Q: What does DFT (r2SCAN) give for Ni2CoVSi5(100) in Imm2 (7.6-Å-thick slab)?
A: The WF is 4.75 eV.

Task: estimate the DFT-LDA result for a (110)-oriented slab of NbO (thickness ≈ 10 Å, Sb substituted for the outermost Nb).
Answer: WF 4.36 eV

Q: What does DFT (r2SCAN) give for a (110)-oriented slab of PdPtFe3Mn (thickness ≈ 8 Å, indices referred to the ordered cell, Cr substituted for the outermost Mn) (remark: doubtful)?
A: The WF is 4.82 eV.

Task: estimate the hybrid DFT (HSE06) result for the (11-20) surface of ScZrN2 in R-3m (11.2 Å film).
Answer: WF 2.38 eV

Task: estimate the hybrid DFT (HSE06) result for a (001)-oriented slab of CuNiTe (thickness ≈ 12 Å, indices referred to the ordered cell, Mn substituted for the outermost Cu).
Answer: WF 4.03 eV

Q: What does r²SCAN+SOC give for Al4Zn4Ag3(100) in P-1 (9.4-Å-thick slab)?
A: The WF is 4.36 eV.

Q: What does DFT (PBEsol) give for the (0001) surface of Ir3Al4 in R-3m (6.7 Å film) (remark: doubtful)?
A: The WF is 4.43 eV.

Task: estimate the rVV10 result for a free-standing 2D crystal of OsOCl2 in Immm (3 ML) (remark: doubtful).
Answer: WF 5.19 eV

Q: What does DFT (PBEsol) give for Mo4C3(11-20) in R3m (4.5-Å-thick slab)?
A: The WF is 4.33 eV.

Q: What does DFT-LDA give for AuRu4Sc5(110) in P4/mmm (6.8-Å-thick slab)?
A: The WF is 3.88 eV.

Q: What does hybrid DFT (HSE06) give for InZnBa2(110) in Fm-3m (11.6-Å-thick slab)?
A: The WF is 2.59 eV.

Q: What does DFT (r2SCAN) give for Pd3Pt3Rh(10-11) in R-3 (11.4-Å-thick slab)?
A: The WF is 5.36 eV.